Relaxed structures from a DFT study of interstitial O near the interface of Al2O3 on GaN(0001)

They can include metastable forms and reference structures, such as a clean host or a free molecule. Learned potentials proposed many of the starting structures, and made any amorphous part.

A periodic cell (Al52Ga75H4N75O80, charge -1, net moment 1 μB), relaxed in r2SCAN:
286
Lattice="11.4785 0 0 -0.4415 11.47 0 -0.3313 -0.3754 23.6772" pbc="T T T"
N 2.519 4.016 0.082
N 10.946 4.789 0.109
N 7.847 5.494 0.064
N 6.955 8.543 0.134
N 0.814 10.1 0.053
N 6.528 0.17 0.221
N 0.325 1.692 0.191
N 8.717 2.471 0.159
N 4.736 6.277 0.182
N 3.899 9.365 0.165
N 9.129 10.88 0.197
N 1.675 7.07 0.26
N 10.033 7.797 0.368
Ga 5.154 1.481 0.649
Ga 2.149 2.195 0.681
Ga 7.338 3.742 0.691
Ga 2.546 10.635 0.73
Ga 10.93 11.325 0.745
Ga 8.306 0.711 0.815
Ga 10.467 3.015 0.761
Ga 4.305 4.474 0.751
Ga 1.208 5.248 0.791
Ga 9.564 5.978 0.823
Ga 6.556 6.757 0.766
Ga 3.471 7.584 0.817
Ga 0.335 8.373 0.836
Ga 5.67 9.821 0.796
Ga 8.674 9.101 0.855
N 5.188 1.44 2.659
N 2.116 2.203 2.666
N 10.507 2.975 2.725
N 7.393 3.732 2.699
N 4.308 4.494 2.722
N 1.228 5.268 2.746
N 6.532 6.79 2.74
N 2.55 10.626 2.708
N 10.949 11.372 2.717
N 8.292 0.685 2.766
N 9.613 6.004 2.78
N 3.437 7.569 2.761
N 0.359 8.334 2.78
N 8.721 9.096 2.799
N 5.649 9.853 2.75
Ga 6.514 0.181 3.349
Ga 3.438 0.937 3.331
Ga 0.355 1.69 3.335
Ga 5.638 3.212 3.328
Ga 2.548 3.978 3.349
Ga 8.729 2.478 3.353
Ga 10.947 4.747 3.391
Ga 7.838 5.501 3.366
Ga 4.766 6.279 3.353
Ga 1.675 7.048 3.393
Ga 10.056 7.806 3.373
Ga 6.96 8.573 3.395
Ga 3.876 9.362 3.367
Ga 0.798 10.121 3.386
Ga 9.183 10.882 3.384
N 6.529 0.172 5.314
N 3.437 0.932 5.301
N 0.362 1.688 5.308
N 8.753 2.464 5.325
N 5.653 3.22 5.3
N 2.551 3.984 5.319
N 7.859 5.52 5.324
N 4.772 6.293 5.316
N 10.072 7.81 5.34
N 6.978 8.588 5.349
N 3.881 9.355 5.329
N 0.798 10.108 5.345
N 9.199 10.875 5.344
N 10.956 4.75 5.352
N 1.676 7.044 5.351
Ga 8.301 0.672 5.948
Ga 5.2 1.439 5.939
Ga 7.422 3.739 5.939
Ga 4.328 4.502 5.92
Ga -0.076 -0.086 5.985
Ga 2.118 2.198 5.958
Ga 10.526 2.959 5.963
Ga 1.24 5.26 5.985
Ga 9.623 6.029 5.965
Ga 6.543 6.798 5.952
Ga 3.447 7.567 5.954
Ga 0.352 8.325 5.982
Ga 8.756 9.089 5.975
Ga 5.649 9.862 5.965
Ga 2.559 10.626 5.973
N 8.313 0.654 7.908
N 5.198 1.439 7.894
N 2.124 2.198 7.924
N 10.549 2.952 7.932
N 7.444 3.747 7.895
N 4.338 4.518 7.871
N 9.627 6.031 7.925
N 6.566 6.816 7.903
N 3.453 7.571 7.91
N 0.361 8.318 7.947
N 8.781 9.085 7.935
N 5.654 9.862 7.926
N 2.559 10.623 7.933
N -0.055 -0.096 7.952
N 1.242 5.261 7.965
Ga 6.533 0.185 8.549
Ga 8.762 2.442 8.499
Ga 5.662 3.23 8.473
Ga 2.6 3.974 8.532
Ga 4.802 6.305 8.504
Ga 3.442 0.93 8.581
Ga 0.383 1.669 8.614
Ga 10.924 4.756 8.566
Ga 7.865 5.539 8.566
Ga 1.699 7.064 8.566
Ga 10.083 7.795 8.607
Ga 7.006 8.603 8.551
Ga 3.883 9.354 8.563
Ga 0.813 10.087 8.616
Ga 9.216 10.867 8.584
N 8.776 2.437 10.43
N 5.677 3.246 10.393
N 4.837 6.328 10.433
N 6.514 0.214 10.502
N 3.421 0.932 10.544
N 2.642 3.976 10.499
N 10.903 4.758 10.547
N 7.846 5.548 10.543
N 1.72 7.046 10.547
N 7.031 8.642 10.498
N 3.873 9.354 10.519
N 9.246 10.87 10.539
N 0.395 1.646 10.616
N 10.094 7.767 10.572
N 0.833 10.038 10.589
Ga 7.443 3.716 10.981
Ga 4.43 4.551 11.043
Ga 1.262 5.23 10.958
Ga 8.309 0.664 11.148
Ga 5.189 1.51 11.129
Ga 10.507 2.93 11.07
Ga 3.51 7.549 11.121
Ga 5.665 9.889 11.081
Ga 2.161 2.231 11.232
Ga 6.554 6.869 11.18
Ga 8.803 9.106 11.181
Ga 2.57 10.623 11.226
Ga -0.043 -0.176 11.292
Ga 9.561 6.036 11.314
Ga 0.37 8.26 11.252
H 8.344 0.642 12.678
O 7.417 3.354 12.803
O 1.208 5.089 12.79
O 4.902 1.936 12.887
O 4.894 4.735 12.87
O 3.862 7.302 12.925
O 5.364 9.846 12.9
O 10.425 2.996 12.992
O 6.646 7.43 12.975
O 9.102 8.984 13.027
O 1.83 2.525 13.095
O -0.223 10.807 13.103
O 2.616 10.886 13.121
O 9.075 6.17 13.166
O 0.269 7.943 13.171
Al 5.753 3.289 13.581
Al 0.465 3.683 13.706
Al 8.798 2.828 13.793
Al 5.195 8.193 13.826
Al 0.849 6.433 13.886
Al 8.207 7.692 13.864
Al 4.229 10.761 13.922
Al 3.975 5.801 14.029
Al 10.631 9.299 14.109
Al 1.604 -0.154 14.298
O 8.619 1.292 14.674
Al 2.72 2.598 14.65
O -0.295 5.212 14.651
O 2.363 6.252 14.805
Al 9.365 5.632 14.925
O 5.441 0.433 14.987
O 3.892 3.945 14.97
O 4.276 9.31 14.979
O 8.985 3.89 15.123
O 5.059 6.729 15.09
O 0.371 0.895 15.173
O 6.536 2.941 15.158
O 9.79 7.572 15.214
O 0.834 9.807 15.216
O 2.943 0.946 15.264
O 7.229 8.435 15.298
O 9.521 10.256 15.315
Al 10.102 0.532 15.382
O 1.174 3.336 15.407
O 7.533 5.796 15.449
Al 6.97 1.127 15.524
Al 7.431 4.122 16.231
Al 6.434 7.048 16.234
Al 8.126 9.662 16.261
Al -0.014 4.779 16.419
O 7.217 11.149 16.441
Al 4.455 0.886 16.481
Al 2.333 6.567 16.536
Al 0.551 1.954 16.71
Al 4.258 4.081 16.716
Al 4.111 9.148 16.692
O 10.247 1.503 16.833
O 9.854 5.56 16.794
O 0.621 6.415 16.797
Al 10.417 7.265 16.941
O 2.558 8.268 16.86
Al 1.127 9.382 16.884
O 6.118 1.439 17.173
O 3.79 2.46 17.218
O 5.861 4.522 17.286
O -0.461 8.867 17.347
O 3.131 5.288 17.433
O 5.331 8.041 17.362
O 3.947 10.773 17.411
O 7.582 6.53 17.544
O 0.042 3.509 17.595
O 8.399 3.749 17.735
Al 7.126 0.337 18.021
O 8.376 9.343 17.976
O 1.569 1.401 18.092
Al 9.467 2.422 18.097
Al 8.873 5.47 18.49
O 1.643 9.961 18.511
O 9.85 7.161 18.748
O 8.499 1.056 18.787
Al 3.29 2.35 18.941
Al 10.111 9.358 18.86
O -0.695 11.094 18.971
Al 5.89 4.64 19.133
Al 5.089 7.673 19.092
Al 1.468 0.013 19.198
O 5.952 10.68 19.151
Al 0.256 3.524 19.429
O 2.123 3.699 19.373
Al 2.891 5.359 19.397
O 4.634 5.998 19.395
O 1.62 6.68 19.414
O 3.736 8.802 19.41
Al 4.112 10.649 19.358
O 10.536 2.209 19.53
O 10.62 4.955 19.526
O 3.435 0.65 19.602
O 4.813 3.279 19.642
Al 1.879 8.491 19.631
Al 7.33 9.58 19.611
O 7.508 5.122 19.75
Al 9.902 0.516 19.791
Al -0.242 6.679 19.823
O 6.568 8.036 19.894
O 0.022 8.589 20.008
O 8.929 10.199 20.093
O 1.496 -0.247 21.083
O 0.528 3.625 21.33
O 3.009 5.185 21.311
O 3.933 10.622 21.299
O 6.726 2.094 21.37
O 1.994 8.662 21.446
O 9.39 0.741 21.526
Al 5.236 2.955 21.545
Al 3.137 0.477 21.625
O 3.401 2.315 21.558
O 8.938 3.858 21.631
O 5.769 4.771 21.584
Al 7.58 5.117 21.633
O 10.799 6.349 21.578
O 7.12 9.763 21.587
O 8.031 6.909 21.732
O 4.815 7.643 21.697
Al 0.412 9.567 21.748
Al 6.631 8.096 21.829
Al 8.34 2.148 21.949
Al 2.227 3.664 21.863
Al 10.579 4.538 21.867
Al 4.464 5.908 21.998
Al 3.639 9 21.978
O 10.097 9.171 21.965
Al 8.734 10.422 21.961
Al 9.628 7.494 22.227
H -0.057 1.306 22.848
H 6.257 -0.259 22.877
H 1.335 6.723 22.917
N 3.081 0.517 23.624
N 5.248 2.868 23.669

A periodic cell (Al52Ga75H4N75O80), relaxed in HSE06:
286
Lattice="11.4785 0 0 -0.4415 11.47 0 -0.3313 -0.3754 23.6772" pbc="T T T"
N 5.605 3.252 0.004
N 8.752 2.436 0.125
N 2.535 4.005 0.066
N 10.964 4.779 0.12
N 7.872 5.474 0.066
N 6.957 8.553 0.139
N 3.888 9.382 0.137
N 6.528 0.173 0.238
N 0.329 1.683 0.227
N 4.74 6.285 0.157
N 10.046 7.838 0.232
N 1.665 7.078 0.25
N 9.153 10.856 0.259
N 0.729 10.123 0.362
Ga 5.174 1.498 0.693
Ga 2.153 2.199 0.704
Ga 7.373 3.724 0.694
Ga 4.317 4.484 0.748
Ga 2.582 10.663 0.747
Ga 8.295 0.704 0.838
Ga 10.473 3.016 0.782
Ga 1.231 5.242 0.792
Ga 9.583 6.007 0.787
Ga 6.56 6.747 0.756
Ga 3.469 7.592 0.795
Ga 5.662 9.823 0.808
Ga 0.302 8.302 0.904
Ga 8.682 9.064 0.873
Ga 10.872 11.408 0.93
N 5.173 1.445 2.675
N 2.101 2.204 2.678
N 10.494 2.98 2.733
N 7.393 3.722 2.689
N 4.3 4.495 2.71
N 1.224 5.264 2.737
N 9.608 6.022 2.744
N 6.523 6.785 2.722
N 3.423 7.57 2.739
N 5.631 9.852 2.75
N 2.524 10.626 2.708
N 8.277 0.683 2.773
N 0.332 8.314 2.822
N 8.714 9.086 2.803
N 10.911 11.399 2.84
Ga 5.632 3.22 3.336
Ga 4.753 6.281 3.347
Ga 6.495 0.182 3.364
Ga 3.419 0.94 3.351
Ga 0.344 1.721 3.398
Ga 8.72 2.476 3.376
Ga 2.544 3.979 3.361
Ga 10.935 4.758 3.387
Ga 7.835 5.499 3.352
Ga 1.67 7.037 3.407
Ga 10.034 7.797 3.418
Ga 6.942 8.566 3.395
Ga 3.855 9.358 3.371
Ga 0.776 10.114 3.417
Ga 9.142 10.875 3.438
N 6.504 0.179 5.314
N 3.411 0.935 5.307
N 0.339 1.701 5.345
N 8.73 2.464 5.331
N 5.63 3.224 5.295
N 2.529 3.982 5.319
N 10.932 4.751 5.341
N 7.839 5.516 5.306
N 4.747 6.292 5.303
N 6.952 8.586 5.341
N 3.853 9.356 5.321
N 1.657 7.038 5.35
N 10.044 7.805 5.359
N 0.773 10.105 5.357
N 9.162 10.874 5.374
Ga 5.174 1.446 5.949
Ga 7.395 3.737 5.947
Ga 4.304 4.502 5.923
Ga 6.519 6.793 5.944
Ga 11.377 -0.085 5.998
Ga 8.269 0.68 5.974
Ga 2.097 2.203 5.986
Ga 10.495 2.967 5.989
Ga 1.215 5.257 5.992
Ga 9.598 6.019 5.972
Ga 3.423 7.566 5.955
Ga 0.333 8.318 5.991
Ga 8.725 9.085 5.989
Ga 5.621 9.867 5.958
Ga 2.534 10.628 5.98
N 8.276 0.668 7.922
N 5.162 1.448 7.894
N 2.087 2.199 7.942
N 10.506 2.952 7.946
N 7.401 3.739 7.895
N 4.3 4.511 7.865
N 9.596 6.017 7.918
N 6.528 6.811 7.888
N 3.414 7.573 7.901
N 0.335 8.31 7.942
N 8.749 9.085 7.933
N 5.617 9.879 7.904
N 2.523 10.627 7.926
N -0.087 -0.098 7.952
N 1.205 5.258 7.96
Ga 8.722 2.453 8.537
Ga 5.621 3.234 8.497
Ga 2.56 3.978 8.543
Ga 4.756 6.298 8.484
Ga 6.961 8.613 8.516
Ga 3.851 9.361 8.544
Ga 6.495 0.198 8.559
Ga 3.412 0.929 8.588
Ga 0.337 1.667 8.63
Ga 10.894 4.748 8.581
Ga 7.83 5.527 8.552
Ga 1.665 7.055 8.575
Ga 10.055 7.785 8.585
Ga 0.78 10.081 8.612
Ga 9.181 10.877 8.576
N 5.618 3.256 10.42
N 4.767 6.318 10.404
N 6.973 8.664 10.445
N 6.469 0.243 10.505
N 3.386 0.926 10.542
N 8.725 2.456 10.471
N 2.586 3.977 10.501
N 7.803 5.534 10.511
N 10.061 7.753 10.537
N 3.838 9.372 10.485
N 9.205 10.882 10.52
N 0.333 1.633 10.625
N 10.866 4.745 10.553
N 1.684 7.03 10.556
N 0.795 10.018 10.572
Ga 7.377 3.721 11.039
Ga 1.212 5.219 11.003
Ga 10.461 2.928 11.13
Ga 4.363 4.556 11.065
Ga 6.497 6.866 11.059
Ga 3.476 7.58 11.086
Ga 8.759 9.105 11.085
Ga 5.617 9.916 11.066
Ga 8.267 0.669 11.159
Ga 5.135 1.525 11.167
Ga 2.111 2.216 11.201
Ga 2.526 10.614 11.213
Ga 9.523 6.022 11.266
Ga 0.329 8.24 11.252
Ga -0.523 11.263 11.288
H 8.309 0.624 12.695
O 1.099 5.045 12.838
O 6.566 7.376 12.821
O 4.784 1.964 12.927
O 7.3 3.39 12.863
O 4.742 4.782 12.906
O 3.85 7.482 12.888
O 9.056 8.948 12.911
O 5.31 9.964 12.882
O 1.822 2.476 13.036
O 10.375 3.021 13.059
O 9.026 6.139 13.125
O -0.254 10.674 13.073
O 2.54 10.839 13.104
O 0.223 7.862 13.163
Al 5.586 3.325 13.728
Al 8.117 7.665 13.65
Al 0.487 3.599 13.77
Al 5.274 8.345 13.803
Al 8.708 2.909 13.86
Al 3.989 6.049 13.929
Al 0.824 6.387 13.939
Al 4.145 10.84 13.947
Al 10.547 9.192 14.061
Al 1.094 11.155 14.299
Al 2.807 2.423 14.532
O 8.601 1.332 14.7
O -0.305 5.247 14.82
O 2.395 6.223 14.798
O 6.955 8.607 14.843
Al 9.331 5.742 14.902
O 5.48 0.461 14.996
O 4.083 3.628 14.983
O 5.08 6.832 15.04
O 4.212 9.369 14.974
O 0.329 0.818 15.07
O 9.67 7.628 15.099
O 2.978 0.783 15.239
O 6.622 2.985 15.215
O 8.978 4.011 15.165
O 9.417 10.228 15.189
Al 10.071 0.487 15.323
O 1.307 3.161 15.346
O 0.678 9.672 15.272
Al 6.982 1.166 15.561
O 7.53 5.934 15.606
Al 7.95 9.622 15.942
Al 6.498 7.299 16.1
Al 7.479 4.214 16.267
Al 4.466 0.841 16.498
O 7.263 11.106 16.51
Al 0.552 1.929 16.553
Al -0.202 5.003 16.618
Al 2.366 6.478 16.555
Al 4.36 3.982 16.701
Al 4.026 9.12 16.668
O 10.259 1.387 16.808
O 9.706 5.818 16.941
O 2.499 8.215 16.913
Al 0.907 9.196 16.944
O 0.72 6.383 17.003
Al 9.632 7.609 17.006
O 7.965 8.237 17.059
O 6.144 1.414 17.188
O 3.829 2.4 17.289
O 5.944 4.546 17.338
O 5.317 8.025 17.315
O 3.263 5.227 17.423
O 3.953 10.733 17.408
O -0.078 3.481 17.487
O 10.723 8.918 17.521
O 8.519 3.803 17.759
O 1.363 1.261 17.966
Al 9.599 2.445 18.025
Al 7.204 0.377 18.05
O 1.563 9.909 18.51
Al 9.08 5.334 18.683
O 8.502 1.235 18.793
Al 3.522 2.396 19.026
O 9.689 7.169 19.006
Al 5.129 7.693 19.046
O 8.606 10.225 19.147
Al 1.572 0.061 19.17
Al 5.955 4.676 19.151
O 5.903 10.825 19.195
O 2.194 3.62 19.33
O 3.802 8.832 19.35
Al 10.077 9.121 19.29
Al 4.11 10.687 19.292
Al 0.352 3.412 19.359
O 10.744 4.91 19.403
Al 2.986 5.298 19.36
O 4.706 6.024 19.418
O 3.495 0.681 19.47
O 10.642 2.099 19.486
O 1.745 6.606 19.464
Al 2.019 8.405 19.537
Al 9.87 0.442 19.686
O 4.922 3.326 19.677
O 7.571 5.182 19.711
O -0.579 10.815 19.718
Al -0.149 6.604 19.781
O 6.549 8.137 19.916
Al 7.106 9.761 19.87
O 0.15 8.406 20.001
O 1.735 -0.009 21.033
O 9.533 9.031 21.222
Al 0.518 9.841 21.153
O 0.569 3.616 21.288
O 3.083 5.126 21.281
O 2.074 8.855 21.296
O 4.035 10.69 21.281
O 9.307 0.578 21.413
O 6.746 2.095 21.387
O 3.502 2.336 21.53
O 10.767 6.262 21.516
Al 5.296 2.989 21.612
O 8.982 3.818 21.589
O 5.819 4.788 21.585
O 7.114 9.844 21.644
Al 3.283 0.532 21.682
Al 7.608 5.093 21.673
O 4.819 7.675 21.707
O 7.953 6.858 21.757
Al 8.365 2.092 21.909
Al 2.264 3.646 21.851
Al 10.624 4.485 21.908
Al 6.633 8.093 21.86
Al 3.675 9.072 21.947
Al 4.492 5.924 21.97
Al 9.59 7.474 22.058
Al 8.753 10.395 22.103
O -0.191 9.731 22.724
H 6.243 -0.237 22.896
H -0.045 1.226 22.889
H 1.278 6.747 22.911
N 3.11 0.538 23.646

A periodic cell (Al52Ga75H4N75O80, charge -1, net moment 1 μB), relaxed in HSE06:
286
Lattice="11.4785 0 0 -0.4415 11.47 0 -0.3313 -0.3754 23.6772" pbc="T T T"
N 5.578 3.245 -0.002
N 2.519 4.015 0.081
N 10.947 4.789 0.113
N 7.847 5.495 0.069
N 6.954 8.546 0.137
N 0.813 10.1 0.057
N 6.528 0.17 0.227
N 0.325 1.692 0.199
N 8.718 2.471 0.164
N 4.735 6.279 0.183
N 3.897 9.365 0.164
N 9.13 10.881 0.198
N 1.674 7.071 0.266
N 10.033 7.798 0.367
Ga 5.154 1.481 0.651
Ga 2.149 2.195 0.683
Ga 7.338 3.743 0.69
Ga 2.546 10.636 0.729
Ga 10.93 11.326 0.748
Ga 8.307 0.71 0.817
Ga 10.468 3.016 0.765
Ga 4.303 4.476 0.75
Ga 1.209 5.248 0.792
Ga 9.564 5.979 0.821
Ga 6.555 6.759 0.765
Ga 3.471 7.585 0.818
Ga 0.334 8.373 0.838
Ga 5.668 9.822 0.798
Ga 8.674 9.102 0.853
N 5.188 1.442 2.662
N 2.117 2.204 2.668
N 10.507 2.977 2.729
N 7.392 3.733 2.7
N 4.307 4.496 2.722
N 1.228 5.268 2.747
N 6.531 6.791 2.739
N 2.549 10.627 2.709
N 10.949 11.373 2.72
N 8.292 0.686 2.768
N 9.613 6.006 2.779
N 3.437 7.57 2.763
N 0.358 8.336 2.782
N 8.721 9.097 2.798
N 5.648 9.853 2.752
Ga 6.513 0.182 3.349
Ga 3.438 0.938 3.332
Ga 0.355 1.691 3.336
Ga 5.638 3.214 3.328
Ga 8.729 2.479 3.353
Ga 2.549 3.979 3.35
Ga 10.946 4.75 3.391
Ga 7.838 5.503 3.364
Ga 4.766 6.28 3.353
Ga 1.674 7.049 3.393
Ga 10.056 7.808 3.373
Ga 6.96 8.574 3.393
Ga 3.875 9.363 3.368
Ga 0.798 10.122 3.386
Ga 9.183 10.882 3.385
N 6.529 0.174 5.314
N 3.437 0.934 5.302
N 0.362 1.689 5.309
N 8.753 2.466 5.325
N 5.652 3.222 5.3
N 2.551 3.985 5.32
N 7.859 5.522 5.322
N 4.772 6.294 5.316
N 10.072 7.812 5.34
N 6.978 8.589 5.348
N 3.88 9.357 5.33
N 0.799 10.11 5.345
N 9.199 10.877 5.345
N 10.956 4.752 5.351
N 1.676 7.045 5.352
Ga 8.302 0.673 5.946
Ga 5.2 1.441 5.938
Ga 7.422 3.741 5.937
Ga 4.327 4.504 5.919
Ga -0.075 -0.085 5.985
Ga 2.119 2.2 5.958
Ga 10.526 2.961 5.961
Ga 1.239 5.262 5.984
Ga 9.622 6.031 5.963
Ga 6.543 6.8 5.951
Ga 3.447 7.569 5.953
Ga 0.352 8.326 5.981
Ga 8.756 9.09 5.974
Ga 5.649 9.863 5.964
Ga 2.559 10.628 5.973
N 8.314 0.656 7.907
N 5.198 1.441 7.893
N 2.125 2.201 7.925
N 10.55 2.955 7.93
N 7.443 3.75 7.893
N 4.338 4.52 7.871
N 9.628 6.033 7.923
N 6.565 6.818 7.901
N 3.453 7.572 7.911
N 0.362 8.32 7.947
N 8.78 9.088 7.935
N 5.654 9.863 7.924
N 2.559 10.625 7.934
N -0.055 -0.094 7.952
N 1.242 5.263 7.964
Ga 6.534 0.186 8.545
Ga 8.763 2.447 8.492
Ga 5.662 3.233 8.47
Ga 2.599 3.977 8.531
Ga 4.803 6.306 8.503
Ga 7.006 8.605 8.549
Ga 3.442 0.933 8.58
Ga 0.383 1.672 8.612
Ga 10.924 4.758 8.564
Ga 7.865 5.542 8.563
Ga 1.699 7.066 8.564
Ga 10.083 7.797 8.604
Ga 3.883 9.355 8.561
Ga 0.814 10.089 8.616
Ga 9.216 10.869 8.582
N 8.777 2.445 10.421
N 5.677 3.249 10.39
N 4.839 6.328 10.433
N 6.516 0.214 10.498
N 3.421 0.936 10.544
N 2.641 3.98 10.498
N 10.902 4.762 10.544
N 7.846 5.551 10.539
N 1.721 7.048 10.545
N 7.032 8.647 10.496
N 3.871 9.355 10.518
N 9.248 10.872 10.539
N 0.394 1.649 10.615
N 10.095 7.77 10.57
N 0.835 10.039 10.589
Ga 7.443 3.719 10.977
Ga 4.43 4.552 11.044
Ga 1.259 5.234 10.959
Ga 8.312 0.673 11.135
Ga 5.192 1.511 11.121
Ga 10.505 2.935 11.069
Ga 3.511 7.549 11.118
Ga 5.663 9.89 11.079
Ga 2.159 2.236 11.231
Ga 6.556 6.875 11.177
Ga 8.805 9.107 11.179
Ga 2.571 10.627 11.226
Ga -0.04 -0.174 11.29
Ga 9.56 6.04 11.311
Ga 0.37 8.26 11.25
H 8.356 0.677 12.671
O 7.42 3.359 12.799
O 1.192 5.094 12.789
O 4.925 1.925 12.88
O 4.881 4.72 12.875
O 3.866 7.293 12.92
O 5.352 9.842 12.896
O 10.422 2.998 12.989
O 6.65 7.438 12.972
O 9.107 8.982 13.026
O 1.831 2.537 13.097
O -0.218 10.809 13.103
O 2.616 10.885 13.125
O 9.076 6.176 13.164
O 0.272 7.942 13.171
Al 5.76 3.281 13.574
Al 0.459 3.686 13.706
Al 8.794 2.826 13.793
Al 5.192 8.188 13.82
Al 0.842 6.432 13.89
Al 8.212 7.693 13.864
Al 4.226 10.755 13.925
Al 3.976 5.798 14.032
Al 10.635 9.303 14.105
Al 1.603 -0.157 14.304
O 8.622 1.291 14.674
Al 2.708 2.601 14.66
O -0.299 5.211 14.652
O 2.361 6.25 14.803
Al 9.357 5.634 14.926
O 5.439 0.425 14.989
O 3.883 3.942 14.984
O 4.28 9.304 14.98
O 8.983 3.891 15.119
O 5.062 6.73 15.084
O 0.371 0.891 15.181
O 6.541 2.937 15.154
O 9.79 7.565 15.218
O 0.83 9.806 15.22
O 2.941 0.951 15.266
O 7.239 8.432 15.302
O 9.524 10.254 15.312
Al 10.101 0.529 15.385
O 1.16 3.334 15.408
Al 6.97 1.122 15.521
O 7.532 5.794 15.459
Al 7.434 4.123 16.229
Al 6.435 7.048 16.224
Al 8.135 9.658 16.262
Al -0.021 4.772 16.416
O 7.227 11.146 16.435
Al 4.458 0.881 16.481
Al 2.33 6.557 16.536
Al 0.549 1.949 16.716
Al 4.258 4.073 16.725
Al 4.109 9.139 16.692
O 10.248 1.5 16.834
O 9.853 5.553 16.794
O 0.619 6.406 16.793
Al 10.415 7.256 16.943
O 2.555 8.261 16.854
Al 1.123 9.37 16.883
O 6.122 1.426 17.166
O 3.795 2.452 17.23
O 5.861 4.514 17.293
O -0.464 8.858 17.35
O 3.132 5.286 17.438
O 5.327 8.031 17.361
O 3.948 10.765 17.41
O 7.586 6.53 17.542
O 0.04 3.506 17.596
O 8.402 3.746 17.734
Al 7.132 0.327 18.014
O 8.38 9.347 17.98
O 1.564 1.401 18.101
Al 9.47 2.419 18.095
Al 8.882 5.457 18.494
O 1.638 9.954 18.507
O 9.851 7.148 18.744
O 8.499 1.053 18.781
Al 10.114 9.361 18.861
Al 3.291 2.348 18.95
O -0.694 11.092 18.981
Al 5.89 4.639 19.139
Al 5.085 7.674 19.094
O 5.952 10.678 19.147
Al 1.47 0.008 19.2
Al 0.255 3.521 19.43
O 2.122 3.697 19.38
Al 2.893 5.356 19.4
O 4.633 5.998 19.398
O 1.619 6.678 19.416
O 3.731 8.801 19.408
Al 4.109 10.644 19.354
O 10.531 2.208 19.53
O 10.62 4.95 19.527
O 3.433 0.644 19.602
Al 1.873 8.489 19.632
Al 7.329 9.582 19.618
O 4.811 3.282 19.651
Al 9.898 0.516 19.79
O 7.509 5.117 19.75
Al -0.243 6.674 19.821
O 6.56 8.042 19.897
O 0.018 8.583 20.008
O 8.93 10.199 20.095
O 1.499 -0.253 21.083
O 0.528 3.629 21.33
O 3.013 5.182 21.312
O 3.93 10.619 21.295
O 6.727 2.109 21.381
O 1.991 8.661 21.444
O 9.382 0.741 21.524
Al 3.137 0.472 21.625
O 3.4 2.311 21.557
Al 5.235 2.961 21.552
O 8.939 3.86 21.638
O 5.77 4.775 21.586
Al 7.581 5.116 21.635
O 10.791 6.346 21.575
O 7.126 9.76 21.586
O 8.028 6.909 21.735
O 4.813 7.645 21.7
Al 0.413 9.566 21.75
Al 6.63 8.096 21.831
Al 2.228 3.662 21.86
Al 10.579 4.539 21.869
Al 8.339 2.152 21.955
Al 4.465 5.909 21.998
Al 3.635 8.999 21.976
O 10.099 9.171 21.966
Al 8.736 10.422 21.962
Al 9.625 7.494 22.226
H 6.257 -0.26 22.885
H -0.058 1.307 22.858
H 1.333 6.724 22.925
N 3.082 0.517 23.627
